Simulation summary

| Crystal | Space group | System | Functional | Remark | Result |
|---|---|---|---|---|---|
| Ga2PdPtZr2(11-20) slab | No. 187 | 8.9 Å film | optPBE-vdW | - | average DOS within approximately ±0.2 eV of the Fermi level 0.835 states/eV per atom |
| beta-LiSn(001) slab | - | 4.3 Å film | DFT-PBEsol | - | average DOS within approximately ±0.2 eV of the Fermi level 0.559 states/eV per atom |
| Au4Cu4In(100) slab | No. 87 | 4.0 Å film | HISS | doubtful | average DOS within approximately ±0.2 eV of the Fermi level 0.247 states/eV per atom |
| Au2Ni4Sn7(001) slab | No. 12 | 8.2 Å film | vdW-DF2 | - | average DOS within approximately ±0.2 eV of the Fermi level 0.634 states/eV per atom |
| ZrTiPdIn | P4mm | (110) surface, 6.4 Å film | hybrid DFT (HSE06) | - | average DOS within approximately ±0.2 eV of the Fermi level 0.472 states/eV per atom |
| NiCuAl | Cmcm | - | EV93 | - | average DOS within approximately ±0.2 eV of the Fermi level 0.301 states/eV per atom |
| Mn3Nb2Ta(110) slab | No. 123 | 4.3 Å film | DFT-PBEsol | - | average DOS within approximately ±0.2 eV of the Fermi level 1.322 states/eV per atom; degree of spin polarisation around EF -35.25 %; largest atomic spin magnetic moment 1.655 Bohr magnetons |
| VMo2CrN4 | P3m1 | (11-20) surface, 6.9 Å film | hybrid DFT (HSE06) | - | average DOS within approximately ±0.2 eV of the Fermi level 0.368 states/eV per atom |
| Ni2B (dinickel boride) | No. 225 | (110) face, 8.5 Å film | DFT-PBEsol | - | average DOS within approximately ±0.2 eV of the Fermi level 0.439 states/eV per atom |
| C2Ga2Mo3Ti(11-20) slab | No. 156 | 7.6 Å film | DFT (LDA) | - | average DOS within approximately ±0.2 eV of the Fermi level 0.683 states/eV per atom |
| NiPt5(10-10) slab | No. 189 | 4.1 Å film | HISS | - | average DOS within approximately ±0.2 eV of the Fermi level 0.347 states/eV per atom; degree of spin polarisation around EF -29.82 %; largest atomic spin magnetic moment 1.018 Bohr magnetons |
| PPtTb | No. 187 | - | PBEsol+SOC | - | average DOS within approximately ±0.2 eV of the Fermi level 2.608 states/eV per atom; largest atomic spin magnetic moment 5.705 Bohr magnetons; maximum absolute local orbital moment 1.633 Bohr magnetons |
| AuBaGe | - | slab model of the (11-20) surface, about 9 Å thick (on the ordered crystal's own axes), with Sr for the outermost Ba | TM | - | average DOS within approximately ±0.2 eV of the Fermi level 0.917 states/eV per atom |
| NbRu5 | No. 65 | - | optB86b-vdW | - | average DOS within approximately ±0.2 eV of the Fermi level 1.065 states/eV per atom |
| Au4InMgSc2 | No. 166 | - | DFT-PBEsol | - | average DOS within approximately ±0.2 eV of the Fermi level 0.467 states/eV per atom; G_VRH 34.71 GPa; isotropic Young's modulus in the Voigt–Reuss–Hill (VRH) scheme 94.50 GPa; C11 177.6 GPa; C12 91.78 GPa; C13 74.62 GPa |
| MoRh2 | Pnma | (100) surface, 9.4 Å film | DFT (LDA) | - | average DOS within approximately ±0.2 eV of the Fermi level 1.048 states/eV per atom |
| NbNiTe5 | No. 63 | nanosheet, 2 layers | rev-vdW-DF2 | doubtful | average DOS within approximately ±0.2 eV of the Fermi level 0.281 states/eV per atom |
| AuNi2Zr2(100) slab | No. 127 | 10.4 Å film | vdW-DF-cx | - | average DOS within approximately ±0.2 eV of the Fermi level 0.724 states/eV per atom |
| HfNbS8Zr2 | No. 12 | nanosheet, 1 layer | DFT (LDA) | - | average DOS within approximately ±0.2 eV of the Fermi level 0.311 states/eV per atom |
| CuIrTi4(110) slab | No. 123 | 6.4 Å film | DFT (LDA) | - | average DOS within approximately ±0.2 eV of the Fermi level 1.459 states/eV per atom |
| Al4CuNbRu4(010) slab | No. 38 | 4.2 Å film | DFT-PBEsol | - | average DOS within approximately ±0.2 eV of the Fermi level 0.770 states/eV per atom |
| Ni3Te2Se4 | C2/m | (110) surface, 10.8 Å film | hybrid DFT (HSE06) | - | average DOS within approximately ±0.2 eV of the Fermi level 0.437 states/eV per atom |
| AlTe2Y6 | No. 189 | - | DFT-PBEsol | - | average DOS within approximately ±0.2 eV of the Fermi level 1.652 states/eV per atom; G_VRH 29.05 GPa; isotropic Young's modulus in the Voigt–Reuss–Hill (VRH) scheme 74.89 GPa; C11 96.58 GPa; C12 48.21 GPa; C13 44.80 GPa |
| CrIr2Rh | No. 40 | - | r2SCAN+rVV10 | - | average DOS within approximately ±0.2 eV of the Fermi level 0.892 states/eV per atom; degree of spin polarisation around EF 25.30 %; largest atomic spin magnetic moment 2.449 Bohr magnetons |
| CoSn4(001) slab | No. 142 | 11.5 Å film | r2SCAN+rVV10 | doubtful | average DOS within approximately ±0.2 eV of the Fermi level 0.542 states/eV per atom |
| YNi2B2C (yttrium nickel borocarbide) | No. 139 | - | DFT (r2SCAN) | - | average DOS within approximately ±0.2 eV of the Fermi level 0.483 states/eV per atom |
| GaNiPt4(100) slab | No. 65 | 7.8 Å film | BLYP | - | average DOS within approximately ±0.2 eV of the Fermi level 0.943 states/eV per atom; degree of spin polarisation around EF -24.05 %; largest atomic spin magnetic moment 0.634 Bohr magnetons |
| AgAuSc(110) slab | No. 123 | 7.4 Å film | r2SCAN+SOC | - | average DOS within approximately ±0.2 eV of the Fermi level 0.653 states/eV per atom |
| AlAu4Y5(110) slab | No. 123 | 7.5 Å film | r2SCAN+SOC | doubtful | average DOS within approximately ±0.2 eV of the Fermi level 0.704 states/eV per atom |
| AgFeSc2(110) slab | No. 123 | 6.6 Å film | DFT-PBEsol | doubtful | average DOS within approximately ±0.2 eV of the Fermi level 1.132 states/eV per atom |
| Ge2MoZr2(100) slab | No. 127 | 6.8 Å film | DFT-PBEsol | - | average DOS within approximately ±0.2 eV of the Fermi level 0.983 states/eV per atom |
| Mg2Sr3(101) slab | No. 123 | 12.3 Å film | MS-PBEl | doubtful | average DOS within approximately ±0.2 eV of the Fermi level 0.928 states/eV per atom |